First-principles data

formula, symmetry, case, method, remark, result
La3BiO3, C2/m, -, DFT-HSE06, -, enthalpy of formation -2.91 eV atom⁻¹
Ag2CdSiSeTe3, Cm, -3.6% biaxial strain in the (100) plane, DFT-HSE06, -, lattice parameter a 8.790 Å; cell parameter along the b axis 8.501 Å; lattice parameter c 7.333 Å; density 5.866 g/cm^3; mean nearest-neighbor separation 2.513 Å; shortest Si–neighbor distance in the first coordination shell 2.277 Å
MnCo2Sn, "Fm-3m, No. 225", -3% uniaxial strain along [110], DFT-PBEsol, without LO-TO splitting, maximum zone-center phonon frequency (no LO-TO splitting) 266 cm^-1
Ta2MoNi, "P4/mmm, No. 123", -, EAM (force field), -, cell volume per atom 15.5 Å3/atom
Cd4S2SeTe, "I-42m, No. 121", -, DFT-HSE06, -, computed lowest direct band-gap energy E_dir 1.567 eV
RbLaIn2Cl6, "R3, No. 146", -0.8% biaxial strain in the (10-10) plane, DFT-r2SCAN, -, E_strain 0.037 meV per atom; avg. in-plane stress (+ = tension) -0.026 GPa
Mo3RhPt2, P4/mmm, -, DFT-PBEsol, -, "density 14.72 g/cm^3; mean nearest-neighbor separation 2.699 Å; lattice parameter a 2.699 Å; lattice parameter c 12.09 Å; ⟨dNN⟩ (Mo site, 12-fold coordination) 2.750 Å"
YCuP2, "I-4m2, No. 119", -, DFT-PBEsol, -, "density 5.228 g/cm^3; mean nearest-neighbor separation 2.414 Å; lattice parameter a 3.836 Å; lattice parameter c 9.257 Å; ⟨dNN⟩ (Cu site, 4-fold coordination) 2.262 Å"
Sr3PN, "Cm, No. 8", -, DFT-PBEsol, doubtful: the cell and its end members may not have kept one structure, enthalpy of mixing ΔH_mix from the C2/m end members Sr3N2 and Sr3P2 89.35 meV per atom
HfZrAs2S2, "Imm2, No. 44", -, DFT-r2SCAN, -, N(E) within ~0.2 eV of EF 0.172 states/eV per atom
Ba2Bi3, Immm, +2% biaxial strain in the (001) plane, DFT-PBEsol, -, N(E) within ~0.2 eV of EF 0.487 states/eV per atom; E_strain 7.708 meV per atom; avg. in-plane stress (+ = tension) 1.585 GPa
Ti2ZnN MAX phase, -, +2.4% uniaxial strain along [1-100], DFT-HSE06, -, cell volume per atom 13.2 Å3/atom